Calculated properties

Formula; Case; Theory; Remark; H–S separation at the saddle point for the bond that forms [Å]; S–C separation at the saddle point for the bond that breaks [Å]; C–H separation at the saddle point for the bond that breaks [Å]; Lower bound on the magnitude of the imaginary vibrational frequency at the transition state [cm^-1]
bare (111) face of copper; "reaction C2H5S2* → C2H4S + SH* at a full inhibitor layer of 1,2-ethanedithiol (bound by ethanedithiol → C2H5S2* + ½ H2; 6.1 per nm²), 1.48 nm² cell"; r2SCAN+rVV10; its electronic state is in doubt; 1.82; 3.65; 1.22; 136